Crystal, Space group, Case, Method, Remark, Result
Mo substituting for Cu at the (112)[1-10] symmetric tilt grain boundary in θ-CuAl2, -, "substituting for Cu 0.2 Å from the boundary plane, one solute atom per 0.83 nm²", r2SCAN, not checked against measurements, "bulk-to-segregation-site energy difference for the solute, substitutional in bulk CuAl2 as reference (negative = exothermic segregation) -0.85 eV"
the aqueous cleavage of the Mo-O bond of MoO2(OH)-OMoO2OH (a cluster model of MoO3) by OH⁻, -, "3 further explicit waters, etchant at 1 mol/L, hydrolysis", DLPNO-CCSD(T)/CBS//B3LYP-D4 plus ωB97M-V/SMD solvation, "this method missed its lab check; the metal has fewer neighbors than in many solids, so may react far more easily than its film; the metal may hold too few waters; ωB97M-V's barriers on metals are below measured ones; forms with a further bridge, which can be much lower, were left out", maximum Gibbs energy rise from the reactants or any minimum to a later transition state at 25 °C 46.4 kJ mol⁻¹; base-10 logarithm of the per-bond Eyring rate in s⁻¹ at 25 °C and an etchant concentration of 1 mol L⁻¹ 4.7
"bare ZrN(100) following chlorine adsorption, 1.2 × 10¹⁴ cm⁻² Cl added", -, "removal of one surface atom as ZrCl(g), surface unit cell of 0.84 nm²", rev-vdW-DF2//r2SCAN+rVV10, not checked against measurements; an upper bound, "minimum removal energy over the sites sampled, any ligands coming from the surface 8.99 eV"
GaP (gallium phosphide), -, "magnesium replacing gallium next to nitrogen replacing phosphorus, q = -1", r2SCAN, -, mean Bader charge on 3 Ga atoms at 2.5 Å from the defect centre 0.98 e; mean Bader charge on 3 P atoms at 3.2 Å from the defect centre -1.02 e; mean Bader charge on 5 P atoms at 3.8 Å from the defect centre -0.82 e; mean Bader charge on 5 Ga atoms at 4.1 Å from the defect centre 0.79 e; Bader charge on a single P atom at 4.5 Å from the defect centre -0.81 e; mean Bader charge on 2 P atoms at 4.6 Å from the defect centre -0.81 e
monoclinic Ga2O3, -, "indium replacing gallium next to the gallium vacancy, charge -2, spin 1/2, on the Ga site with 4 O at a mean 1.84 Å and the Ga site with 6 O at a mean 2.00 Å, about Cs symmetry, nucleus: Ga with 6 O at 1.87 to 2.19 Å, part of the defect, 6.53 Å from the atom with the most spin", r2SCAN on HSE06 geometries, the isotropic part lacks core polarization; in a test radical the isotropic part was over 25% off the all-electron value, ⁶⁹Ga isotropic hyperfine coupling -1.25 MHz; ⁶⁹Ga anisotropic hyperfine parameter b (A∥ = a + 2b) 0.09 MHz
V_O+H near the a-Al2O3/ZnO(11-20) interface, -, at a depth of 0.5 Å in the ZnO from interface 1, HISS, one site in one model; the passivant doesn't stay bonded at the defect; its depth differs with its charge; the same calculation in HSE06 missed its lab check, "trap energy ET − EV for the +3/+1 transition, with respect to the ZnO valence band 2.42 eV"
VAl3 intermetallic, "I4/mmm, tetragonal", "D022 structure, shear on the (001) plane in the [010] direction, remaining stresses relaxed to zero", r2SCAN, past the first instability in r2SCAN, lowest Christoffel eigenvalue ρv² over all propagation directions at 24.5% shear strain 2.7 GPa
amorphous In-Ga oxide (In:Ga = 1:5), -, "O atom (neighbours Ga at 1.81 Å (which has 4 O), Ga at 1.96 Å (5 O), Ga at 1.98 Å (5 O)), defect-free, quenched sample 2, 1 eV broadening, energy scale calibrated to ZnO's measured peak", r2SCAN with half a core hole, such values missed their lab check; a learned potential made the glass, "rising-edge energy at 0.25 Mb in the O K-edge absorption spectrum 532.02 eV; intensity-weighted mean energy of the O K-edge absorption (528–548 eV) 539.49 eV; X-ray absorption peak energy Ep (O K edge, 1st of 2 peaks) 533.8 eV; E_peak (O K-edge XAS, 2nd of 2 peaks) 541.1 eV"
bulk crystalline FeCl2, C2/m, etch reaction FeCl2(s) + CH3CN(g) → FeCl2(CH3CN)(g), r2SCAN+rVV10, -, "overall reaction energy, normalized per atom removed 1.07 eV"
MeOH adsorbed on α-quartz SiO2(10-10) with 7.6 vicinal silanols per nm², -, "coverage 0.76 per nm², intact", RPBE-D3//r2SCAN+rVV10, the same calculation in r2SCAN+rVV10 missed its lab check, "electronic adsorption energy ΔE_ads, exothermic negative -0.61 eV"
InGaZnO4 (indium gallium zinc oxide), "P2/m, monoclinic", "silicon replacing gallium next to the gallium vacancy, ordered cations, spin moment of 1 μB in the +1 charge state and 0 μB in the 0 charge state", HISS, one charge is never the lowest (negative U); such values missed their lab check, "vertical emission energy for radiative capture of an electron by the defect in charge state +1 0.19 eV; vertical absorption energy for exciting an electron from the defect at charge 0 to the conduction band 3.46 eV; vertical optical emission energy, defect to valence band, charge 0 before capture 0.58 eV; vertical optical ionization energy, hole to the valence band, initial charge state +1 3.86 eV"
amorphous In-Ga-Zn oxide (In:Ga:Zn = 5:1:6), -, "O atom (bonded to 1 In and 3 Zn; 3.88 Å from the defect) at an O vacancy holding two H (charge +2; as one H on metal and a hydroxyl; the missing O was bonded to 4 Zn; nearest metals Zn at 1.9 Å, Zn at 1.9 Å, Zn at 2.0 Å, Zn at 2.0 Å and Ga at 3.6 Å)", r2SCAN, "not checked against measurements; a learned potential made the glass; without the cell's charged background, about 0.2 eV higher per unit of positive charge; with the core hole its sign may differ", O 1s BE shift (initial state only) vs. mean O BE of the defect-free film 0.40 eV; initial-state ΔBE(O 1s) vs. the same atom without the defect -0.01 eV
Ga7AlAs8 (gallium aluminum arsenide), "F-43m, cubic", "bismuth replacing gallium, ordered alloy, Wyckoff position 4a, coordinated by 4 As at an average distance of 2.46 Å", r2SCAN, -, bismuth Bader net charge at a total defect charge of +2 0.60 e; bismuth Bader net charge at a total defect charge of +1 0.64 e; bismuth Bader net charge at a total defect charge of 0 0.68 e
interstitial O near the interface of amorphous HfO2 on amorphous In2O3, -, "6.9 Å into the amorphous In2O3 from interface 1, bonded to 2 O at charge +2, bonded to 4 In at charge -2, Fermi level at the VBM of amorphous In2O3, against O2 molecules", r2SCAN, one site in one model; its depth differs with its charge; not checked against measurements, formation energy of the +2 charge state -0.48 eV; formation energy of the +1 charge state 0.06 eV; formation energy of the -1 charge state 2.13 eV; formation energy of the -2 charge state 2.77 eV
the reaction AlH2(Cp)* → AlH(Cp)* + H* on Al-terminated D023-ZrAl3(110), -, -, rev-vdW-DF2, this method missed its lab check, "forward barrier Ea,fwd, referenced to the adsorbed reactant 0.38 eV; transition-state level on the energy profile, with the gas-phase reactant as zero -2.09 eV"
Ta substituting for Al at the Σ5 (310)[001] symmetric tilt grain boundary in CsCl-type IrAl, -, "most stable site, one solute atom per 0.85 nm²", r2SCAN, -, shortest Ta-Ir distance from the solute 2.72 Å; shortest Ta-Al distance from the solute 3.03 Å; atoms-in-molecules (AIM) charge of the Ta solute atom 1.71 e; Voronoi cell volume of the Ta solute 16.2 Å³